Computed values

DFT (r2SCAN) predicts that Au5Cr [C2/m] (remark: not the ground state) has a total magnetic moment per atom of 0.72 μ_B/atom.